DFT results

Compound; Space group; System; Method; Result
trigonal Pb2Si4C3Ge3; P3m1; on the lattice of Sn2Si4C3Ge3; rev-vdW-DF2; DOS near EF (about ±0.4 eV) 0.258 states/eV per atom
cubic SnHfCa2O6; Fm-3m; at 4.5 GPa; SevenNet-l3i5 (machine-learned potential); volume 13 Å3/atom
MnFe7; P2/m; +1% biaxial strain in the (001) plane; PET-OMat-S (machine-learned potential); "energy relative to the unstrained structure 2.014 meV per atom; mean in-plane stress σ∥ (positive = tensile) 2.817 GPa"
trigonal SnHfS2Se2; P3m1; +1.5% biaxial strain in the (0001) plane; PBE+D3(BJ); out-of-plane strain ε⊥ for the (0001) orientation -0.902 %
rock-salt gallium mononitride; -; +0.8% uniaxial strain along [111]; DFT (PBE); "energy relative to the unstrained structure 0.895 meV per atom; axial stress under uniaxial loading (tensile positive) 3.686 GPa"
rhombohedral MoCoMn2O6; R3; -; PBE+U; formation enthalpy -1.9 eV per atom
orthorhombic TiPbSc2O6; Pmn2_1; -; DFT (PBE); electron effective mass 2.19 m0
orthorhombic TaBiPbSrO6; Amm2; Amm2 order with 100% unlike pairs; DFT (PBEsol); volume 17 Å3/atom
orthorhombic AgMo; Cmmm; -; DFT (PBEsol); volume 16 Å3/atom
orthorhombic NiPtFeCr; Pmm2; -; DFT (PBEsol); "a-axis length 2.625 Å; unit-cell parameter b 3.621 Å; c-axis length 5.105 Å; density ρ 12.37 g/cc; mean nearest-neighbor separation 2.416 Å"
FeBr2; -; sheet, +2% biaxial strain in its plane; DFT (PBE); "DOS near EF (about ±0.2 eV) 1.064 states/eV per atom; spin polarisation of the electronic states near the Fermi level -100 %; max. atomic spin moment ms 3.508 Bohr magnetons; energy relative to the unstrained structure 5.837 meV per atom; avg. in-plane σ2D (tension > 0) 0.805 N/m"
YGdBr6; -; sheet, +1% biaxial strain in its plane; HSE06 hybrid DFT; computed Eg 5.4 eV